DFT results

When the (102) surface of Lu2RuAl in P4/mmm is calculated with r2SCAN, the work function is 3.52 eV.
We ran r2SCAN+D4 on Bi2Cu3Pt2Sb4 (0001) in P-3m1 and found that its work function is 4.01 eV.
We ran r2SCAN on La3Ru2Tm2 (100) in C2/c and found that its work function is 2.72 eV.
We ran r2SCAN+rVV10 on Au4Cu2Pd3Sn (11-23) in R-3m and found that its work function is 4.88 eV.
When Ag3GaSc4 (112) in P4/mmm is calculated with r2SCAN, the work function is 3.77 eV.
When Pd3Sc (30-31) in P63/mmc is calculated with r2SCAN, the work function is 4.39 eV.
We ran r2SCAN on the (611) surface of Hf6N in Pmma and found that its work function is 3.48 eV.
We ran r2SCAN on the (2-1-12) surface of K2Sc6Se3S6 in P-31m and found that its work function is 3.12 eV.
We ran r2SCAN on the (331) surface of MgPd2Al in Fm-3m and found that its work function is 4.15 eV.
When the (311) surface of ScNiIn in Pmma (no spin) is calculated with r2SCAN, the work function is 4.02 eV.
We ran r2SCAN on Ag4ScSn3Te8 (10-14) in R-3m and found that its work function is 4.76 eV.
When the (116) surface of TiV2Ru2 in I4/mmm is calculated with r2SCAN, the work function is 3.72 eV.
When the (100) surface of YMg4Cu in Cmmm is calculated with r2SCAN, the work function is 3.36 eV.
When CaCoSi2 (10-14) in R-3m is calculated with r2SCAN, the work function is 3.87 eV.
We ran r2SCAN on the (110) surface of TaW2Co2NiB3 in P21/c (no spin) and found that its work function is 4.78 eV.
When Heusler HfRu2Sn (110) in Fm-3m is calculated with r2SCAN, the work function is 4.25 eV.
When Al2Si2Y (01-11) in P-3m1 is calculated with r2SCAN, the work function is 3.48 eV.
When rhombohedral Hg (01-15) is calculated with r2SCAN+rVV10, the work function is 4.28 eV. Measurements on Hg (solid, R-3m) find a work function of 4.49 eV.
When BFe (114) in I41/amd is calculated with r2SCAN, the work function is 4.68 eV. In experiments on BFe (Pnma), the work function is 3.6 eV.
When the (311) surface of Ti2RuCu in P4/mmm is calculated with r2SCAN, the work function is 3.75 eV.
We ran r2SCAN on Cu6GaGe (010) in Pmm2 and found that its work function is 4.60 eV.
When the (3-2-12) surface of Y6Pt7Ag in R-3 is calculated with r2SCAN, the work function is 3.53 eV.
We ran r2SCAN on Al2Fe2Rh (105) in I4/mmm and found that its work function is 4.72 eV.
When HfNi (101) in Pnma (NM calculation) is calculated with r2SCAN, the work function is 3.22 eV.